Calculated properties

ZrSHBr, neutral Br-site vacancy in a sheet, 48 atoms/cell by HISS (remark: doubtful) -> computed maximum bandgap in the neighbourhood of the Fermi energy 1.273 eV
tetragonal SrHfO3 [I4/mcm], Rh substituting for Hf, 1 in 6 by HSE -> computed maximum bandgap in the neighbourhood of the Fermi energy 1.157 eV, computed HOMO-LUMO gap 0.951 eV, total spin magnetic moment of the cell 1 μ_B, max. atomic spin moment ms 0.749 μ_B; vs experiment: undoped SrHfO3 (cubic perovskite, Pm-3m): band gap 6.1 eV
Sr2MnSi2O7 melilite by HSE12s -> computed maximum bandgap in the neighbourhood of the Fermi energy 4.484 eV, computed HOMO-LUMO gap 4.484 eV, max. atomic spin moment ms 4.314 μ_B
monoclinic Al6P4AsSb [No. 6], neutral As self-interstitial, 48 atoms/cell by SCAN+rVV10 -> computed maximum bandgap in the neighbourhood of the Fermi energy 0.569 eV, computed HOMO-LUMO gap 0.039 eV
rhombohedral ordered Ge0.5625Si0.4375 [No. 160], substitutional Al impurity at the Ge site (site 6 of 9), 1/27 substitution by DFT-LDA (remark: doubtful) -> computed maximum bandgap in the neighbourhood of the Fermi energy 0.226 eV
monoclinic Bi6S11I [No. 12], close dopant pair by r2SCAN+D4 -> computed maximum bandgap in the neighbourhood of the Fermi energy 1.577 eV, computed HOMO-LUMO gap 1.577 eV
HfGeO4 [P4/nbm] by SOGGA11 -> computed maximum bandgap in the neighbourhood of the Fermi energy 4.451 eV, computed HOMO-LUMO gap 4.451 eV
monoclinic ordered Ge0.4375Si0.5625 [No. 8] by HSE -> computed maximum bandgap in the neighbourhood of the Fermi energy 1.070 eV, computed HOMO-LUMO gap 1.070 eV
Zr3TiO8 [Fmm2], Hf substituting for Zr (4-fold site), 1 in 6 by DD-PBE0 -> computed maximum bandgap in the neighbourhood of the Fermi energy 5.044 eV, computed HOMO-LUMO gap 5.044 eV
CdHg2Te3 [P3m1] by HSE -> computed maximum bandgap in the neighbourhood of the Fermi energy 0.315 eV, computed HOMO-LUMO gap 0.315 eV
monoclinic Lu2Ge2O7 [No. 12], neutral O-site vacancy (site 2 of 3), 33 atoms/cell by GGA-PBEsol -> computed maximum bandgap in the neighbourhood of the Fermi energy 2.935 eV, computed HOMO-LUMO gap 2.935 eV
chalcopyrite ZnSnAs2, substitutional Be impurity at the Zn site, 1/8 substitution by evGW@r2SCAN -> computed maximum bandgap in the neighbourhood of the Fermi energy 0.772 eV, computed HOMO-LUMO gap 0.772 eV; vs experiment: undoped ZnSnAs2 (chalcopyrite, I-42d): band gap 0.73 eV (300 K)